DFT results

DD-PBE0 on HSE06 geometries run on hexagonal boron nitride, vacancy–C complex (V_N–C_N), at the measured lattice, charge +1, spin 1/2, about Cs symmetry, nucleus: B with 2 N at 1.40 to 1.41 Å, 2.85 Å from the atom with the most spin finished: isotropic hyperfine parameter a for ¹¹B = -3.51 MHz, ¹¹B anisotropic hyperfine constant b (A∥ = a + 2b) = 0.62 MHz, boron-11 quadrupole coupling constant (QCC) = -4.06 MHz, spin density integrated over the atom's Voronoi cell = -0.002 electrons
PBEsol on HSE06 geometries run on germanium-I, S–B complex (S_Ge–B_Ge), at the measured lattice, charge 0, spin 1/2, about Cs symmetry, nucleus: B with 1 S at 2.01 Å and 3 Ge at 2.13 to 2.18 Å, part of the defect, 4.16 Å from the atom with the most spin finished: isotropic hyperfine parameter a for ¹¹B = 5.07 MHz, ¹¹B anisotropic hyperfine constant b (A∥ = a + 2b) = 1.66 MHz, boron-11 quadrupole coupling constant (QCC) = 0.97 MHz, spin density integrated over the atom's Voronoi cell = 0.028 electrons
PBEsol on HSE06 geometries run on zinc-blende gallium arsenide (#216), H–B complex (H_i–B_Ga), charge 0, spin 1/2, about C3v symmetry, nucleus: B with 1 H at 1.23 Å and 3 As at 2.12 Å, part of the defect, 3.25 Å from the atom with the most spin finished: isotropic hyperfine parameter a for ¹¹B = 87.4 MHz, ¹¹B anisotropic hyperfine constant b (A∥ = a + 2b) = 10.5 MHz, boron-11 quadrupole coupling constant (QCC) = -1.26 MHz, spin density integrated over the atom's Voronoi cell = 0.105 electrons
PBEsol on HSE06 geometries run on carbon (C) (#227), Mg–B complex (Mg_C–B_C), charge 0, spin 1/2, about Cs symmetry, nucleus: B with 3 C at 1.52 Å and 1 Mg at 1.88 Å, part of the defect, 3.24 Å from the atom with the most spin finished: isotropic hyperfine parameter a for ¹¹B = -3.62 MHz, ¹¹B anisotropic hyperfine constant b (A∥ = a + 2b) = 0.53 MHz, boron-11 quadrupole coupling constant (QCC) = 4.58 MHz, spin density integrated over the atom's Voronoi cell = 0.000 electrons
DD-PBE0 on HSE06 geometries run on hafnon (hafnium silicate), B–Al complex (B_Si–Al_Si), charge -1, spin 1/2, about Cs symmetry, nucleus: B with 4 O at 1.45 to 1.62 Å, part of the defect, 1.62 Å from the atom with the most spin finished: isotropic hyperfine parameter a for ¹¹B = -13.8 MHz, ¹¹B anisotropic hyperfine constant b (A∥ = a + 2b) = 2.96 MHz, boron-11 quadrupole coupling constant (QCC) = 1.71 MHz, spin density integrated over the atom's Voronoi cell = -0.014 electrons
HSE06 run on magnesium oxide (MgO) (#225), Ti–B complex (Ti_Mg–B_Mg), charge -1, spin 1, about Cs symmetry, nucleus: B with 1 O at 1.35 Å, 1 Ti at 2.17 Å and 2 Mg at 2.51 Å, part of the defect, 2.17 Å from the atom with the most spin (remark: in a test radical the isotropic part was over 25% off the all-electron value) finished: isotropic hyperfine parameter a for ¹¹B = 101 MHz, ¹¹B anisotropic hyperfine constant b (A∥ = a + 2b) = 13.9 MHz